Simulation summary

According to r²SCAN, P substituting for Ge (site 1 of 5) in SnSi6C2Ge5 (P1) (1 in 10) has a lattice parameter a of 3.743 angstrom, a b lattice parameter of 6.466 angstrom, a c-axis lattice parameter of 10.99 angstrom, an average distance from the dopant site to its 4 nearest neighbors of 2.334 angstrom and an atomic volume change ΔΩ/Ω0 of -0.889 %.
At the r²SCAN level, Zr4NiGa (I422) shows a lattice parameter a of 6.711 angstrom and a c-axis lattice parameter of 5.144 angstrom.
At the r²SCAN level, SnGa3Ba2 (Pmm2, No. 25) shows a lattice parameter a of 4.504 angstrom, a b lattice parameter of 5.174 angstrom and a c-axis lattice parameter of 7.822 angstrom.
At the r²SCAN level, phosphorus incorporated on the boron sublattice (P_B) in AlB2-type YB2 (site fraction 1/16) shows a lattice parameter a of 3.307 angstrom, a c-axis lattice parameter of 3.914 angstrom, an average distance from the dopant site to its 3 nearest neighbors of 2.043 angstrom and an atomic volume change ΔΩ/Ω0 of 1.767 %.
According to r²SCAN, Ni12P5 (P-1, No. 2) has a lattice parameter a of 5.033 angstrom, a b lattice parameter of 6.536 angstrom and a c-axis lattice parameter of 6.536 angstrom.
According to PBEsol, Ag substituting for Zn in SrZnGa (P63/mmc) (1 in 8) (remark: doubtful: the k-mesh, or the interpolation on it, may be too coarse) has a lattice parameter a of 4.529 angstrom and a c-axis lattice parameter of 8.089 angstrom.
At the HSE06 level, carbon incorporated on the gallium sublattice (C_Ga) (site 2 of 2) in Ga4CaO7 (C2/c, No. 15) (site fraction 1/8) shows a lattice parameter a of 13.96 angstrom, a b lattice parameter of 8.911 angstrom, a c-axis lattice parameter of 5.632 angstrom, an average distance from the dopant site to its 4 nearest neighbors of 1.700 angstrom and an atomic volume change ΔΩ/Ω0 of 0.852 %.
At the PBEsol level, Na substituting for Ba in BaZrO3 (I4/mcm) (12.5% Na) shows a lattice parameter a of 5.894 angstrom, a c-axis lattice parameter of 8.362 angstrom, an average distance from the dopant site to its 12 nearest neighbors of 2.996 angstrom and an atomic volume change ΔΩ/Ω0 of -0.335 %.
At the PBEsol level, stannite-type SnZnCu2Se4 shows a lattice parameter a of 5.671 angstrom and a c-axis lattice parameter of 11.30 angstrom. In experiments on SnZnCu2Se4 (I-42m), a = 5.681, c = 11.34 Å (stannite, 300 K).
At the r²SCAN level, cobalt incorporated on the palladium sublattice (Co_Pd) (site 1 of 2) in D024 Pd3Ti (P63/mmc, No. 194) (site fraction 1/36) shows a lattice parameter a of 5.498 angstrom, a c-axis lattice parameter of 8.958 angstrom, an average distance from the dopant site to its 12 nearest neighbors of 2.689 angstrom and an atomic volume change ΔΩ/Ω0 of -0.626 %.
According to r²SCAN, Zn substituting for Sn (next to 2 Bi, 6 Sc and 4 Sn) in Sc2Sn3Bi (I41/amd) (1 in 12) has a lattice parameter a of 4.308 angstrom, a c-axis lattice parameter of 31.52 angstrom, an average distance from the dopant site to its 12 nearest neighbors of 3.215 angstrom and an atomic volume change ΔΩ/Ω0 of -1.288 %.
According to r²SCAN, germanium incorporated on the boron sublattice (Ge_B) in Ca3BPO3 (P63/mmc, No. 194) (site fraction 1/6) has a lattice parameter a of 5.105 angstrom, a c-axis lattice parameter of 11.82 angstrom, an average distance from the dopant site to its 3 nearest neighbors of 1.778 angstrom and an atomic volume change ΔΩ/Ω0 of 1.698 %.
According to r²SCAN, Au substituting for Pd (next to 1 In, 6 Pd and 7 Ti) in Ti2Pd3In (P-3m1) (1 in 18) has a lattice parameter a of 4.505 angstrom, a c-axis lattice parameter of 11.18 angstrom, an average distance from the dopant site to its 14 nearest neighbors of 2.933 angstrom and an atomic volume change ΔΩ/Ω0 of 0.458 %.
According to r²SCAN, antimony incorporated on the tungsten sublattice (Sb_W) (next to 1 C and 5 N) in W3NbCN3 (Cm, No. 8) (site fraction 1/9) has a lattice parameter a of 5.776 angstrom, a b lattice parameter of 5.852 angstrom, a c-axis lattice parameter of 5.853 angstrom, an average distance from the dopant site to its 6 nearest neighbors of 2.401 angstrom and an atomic volume change ΔΩ/Ω0 of 3.550 %.
At the r²SCAN level, Cd3Pb3S4Se2 (Cm, No. 8) shows a lattice parameter a of 15.27 angstrom, a b lattice parameter of 4.468 angstrom and a c-axis lattice parameter of 10.58 angstrom.
According to r²SCAN, tantalum incorporated on the strontium sublattice (Ta_Sr) in Pd3Sr2 (C2/c, No. 15) (site fraction 1/12) has a lattice parameter a of 5.494 angstrom, a b lattice parameter of 10.14 angstrom, a c-axis lattice parameter of 8.249 angstrom, an average distance from the dopant site to its 15 nearest neighbors of 3.291 angstrom and an atomic volume change ΔΩ/Ω0 of -2.010 %.